Computed values

| Crystal | Symmetry | Case | Functional | Substitution energy E_sub [eV] |
|---|---|---|---|---|
| Sn2SSe | Pmn21 | Cl substituting for S, 1 in 8 | r²SCAN+rVV10 | 0.2 |